compound, symmetry, system, method, remark, result
aqueous-phase reaction [Si(O)(OSiH3)3]⁻ + H2O → [Si(O)(OH)(OSiH3)2]⁻ + SiH3(OH), -, "solutes in molecular (undissociated) form, 1 M in pure water, implicit solvation only", r2SCAN-D4/SMD//B3LYP-D4, checked against only a few measurements, reaction Gibbs energy Δ_rG at 25 °C 8.2 kJ mol⁻¹
"layered hexagonal phase of ZnS with a magnesium cation fraction of 16.7%, constrained to stay flat", -, "cell and ions relaxed to zero stress, single Zn40Mg8S48 SQS cell", PBEsol, the same calculation in HSE06 missed its lab check, calculated energy band gap (counting any defect levels) 1.40 eV
α-Al2O3, "R-3c, no. 167", "defect pair of a gallium-on-aluminum substitution and a magnesium-on-aluminum substitution, charge 0, spin 1/2, about C1 symmetry, nucleus: Al with 6 O at 1.83 to 2.00 Å, 1.95 Å from the atom with the most spin", HSE06, -, ²⁷Al C_Q 3.67 MHz; nuclear quadrupole coupling asymmetry η 0.58; local spin population from Voronoi analysis -0.006 electrons; s-projected spin magnetization within the atom's PAW sphere -0.002 electrons; p contribution to the site's PAW-sphere spin magnetisation -0.003 electrons; d contribution to the site's PAW-sphere spin magnetisation -0.002 electrons
amorphous Al2O3 on amorphous SiO2, -, Al atom (bonded to 3 O at 1.74 to 1.89 Å and 1 Al at 2.67 Å; 1.4 Å from the defect's centre; at the interface) at an O vacancy (charge 0; 0.5 Å into the amorphous Al2O3 from the interface) in a stack, PBEsol ΔSCF on HSE06 geometries, atoms' shifts narrowly missed their lab check; one small model of the interface; the frozen core made Al's shifts 12% off in test molecules, ΔE_B(Al 2p) referenced to the average line position inside the a-Al2O3 layer without the defect -0.41 eV; initial-state contribution to the Al 2p core-level shift relative to the mean line position inside defect-free amorphous Al2O3 -0.13 eV; final-state contribution to the Al 2p core-level shift relative to the mean line inside defect-free amorphous Al2O3 -0.28 eV
hydroxylated SnO2(110) surface of rutile carrying 4.7 terminal plus 4.7 bridging OH per nm², -, "Si atom (in Cl5Si2; bonded to 2 Cl and Si, and to O of the surface) of the adsorbed product of the step O-H* + Si2Cl6 → O-Si(SiCl3)Cl2* + HCl (SiCl3 = trichlorosilyl), adsorbed at an areal density of 0.78/nm²", r2SCAN on r2SCAN+rVV10 geometries, the product may have lower forms, ground-state partial charge on Si from Bader analysis 2.42 e; q_Bader(Si) with the core hole (hole charge included) 1.68 e; extra electrons in the adsorbate's Bader volumes with the core hole relative to the ground state (overestimate of charge transfer) 0.26
amorphous In-Zn oxide (In:Zn = 2:1), -, "O atom (bonded to 2 In and 2 Zn; 2.67 Å from the defect) at an O vacancy holding one H (charge +1; as H on metal; the missing O was bonded to 4 In; nearest metals In at 1.9 Å, In at 2.1 Å, In at 2.4 Å, In at 2.6 Å and In at 3.3 Å)", LAK on r2SCAN geometries, "such values missed their lab check; a learned potential made the glass; the sign means little, as η is near 1", C_Q(¹⁷O) 3.01 MHz
"N at the Σ3 symmetric tilt GB (coherent twin, plane (112), axis [1-10]) in bcc W", -, "interstitial site, solute coverage 1.36 atoms/nm²", PBEsol + spin-orbit coupling + Landauer transport, the same calculation in r2SCAN missed its lab check on pure metals' clean boundaries; the functionals differ widely on the added resistance; may not be converged, solute contribution to the specific grain boundary resistance -0.010 fΩ m²; area-specific resistance 1.18 fΩ m²; mean reflection coefficient for electrons 48.0 %; Landauer conductance per unit area 0.4063 ×10¹⁵ S/m²
reaction Rh(EtCp)(chd)* → Rh(EtCp)* + chd* on Rh(211) precovered with 7.9 NH per nm², -, "1.78 nm² cell, chd: 1,3-cyclohexadiene", rev-vdW-DF2, this method missed its lab check on clean surfaces' barriers; it binds differently on the clean surface, "change in apparent activation energy relative to the clean surface, both measured from the gas phase 3.51 eV"
IrSi, "Pnma, no. 62", "isolated [001] wire in vacuum, 0.86 nm in diameter,, wire stoichiometry Ir13Si13, 26 atoms in the 1D unit cell", r2SCAN, this method missed its lab check on elements' work functions, work function 4.83 eV
the third intermediate in the aqueous cleavage of the Si-N bond of Si(NHSiH3)2(NH2)-NHSiH3 (a cluster model of silicon nitride) by HF2⁻, -, "3 further explicit waters, etchant at 1 mol/L, associative path; at this point: adduct", B3LYP-D4/C-PCM, -, d(Si–N) for the bond to the leaving group 1.853 Å; bond angle between the newly attached and departing groups 89 °
monoclinic HfO2, P21/c, "Al on Hf's site next to S on O's site, charge -1, on the O site with 4 Hf at 2.14 to 2.25 Å, atom: Hf with 6 O at 2.02 to 2.25 Å and 1 S at 2.48 Å, 2.5 Å from the defect", r2SCAN ΔSCF, "such values missed their lab check, which had only other elements; the frozen core may make Hf's shifts 10 to 20% too large", Hf 4f BE shift vs. pristine crystal -0.61 eV; Hf 4f initial-state CLS vs. defect-free bulk -0.49 eV; core-hole screening component of the hafnium 4f XPS chemical shift vs. the defect-free crystal -0.12 eV
reaction of NH2OH with GeH(GeH3)3 in water to give GeH(GeH3)2(ONH2) and GeH4, -, "solutes in molecular (undissociated) form, 1 M in pure water, implicit solvation only", DLPNO-CCSD(T)/CBS//B3LYP-D4 plus ωB97M-V/SMD solvation, checked against only a few measurements, reaction Gibbs energy Δ_rG at 25 °C 23.3 kJ mol⁻¹
uncoated beta-Mo2N(001), -, "ordered monolayer of the amine C4H11N (R-NH2 → RNH2*, R = butyl), 3.69 molecules/nm², 2 per cell", rev-vdW-DF2, not checked against measurements; r2SCAN+rVV10's magnetism here may be an artefact, bare-substrate work function 4.14 eV
WN, Pm-3m, "C trapped at a vacancy of W, C next to 5 W", r2SCAN, -, Bader charge on C -1.37 e; QTAIM atomic basin volume of C 10.1 Å^3
interstitial Cl near the interface of amorphous HfO2 on amorphous In3GaZn2O8, -, "0.3 Å into the amorphous In3GaZn2O8 from interface 2, bonded to 1 O + 1 Zn at charge +1, bonded to 2 Hf + 1 Zn at charge -1", HISS, one site in one model; includes a wider rearrangement of the stack; the defect moves or rebonds away from this site; not converged with the cell's size; the same calculation in HSE06 missed its lab check, effective correlation energy U_eff at charge state 0 -1.47 eV
amorphous In-Ga-O with In:Ga = 1:1, -, "Ga atom (bonded to 4 O; 2.34 Å from the defect) at an O vacancy holding two H (charge +2; as one H on metal and a hydroxyl; the missing O was bonded to 3 In and 1 Ga; nearest metals In at 2.0 Å, In at 2.2 Å, Ga at 2.4 Å, In at 2.8 Å and In at 3.8 Å)", r2SCAN, "not checked against measurements; a learned potential made the glass; without the cell's charged background, about 0.2 eV higher per unit of positive charge; with the core hole its sign may differ", initial-state gallium 1s core-electron binding energy minus its mean value in the film without defects 0.06 eV; initial-state Ga 1s core-level shift (CLS) from the same atom's binding energy in the pristine structure 0.12 eV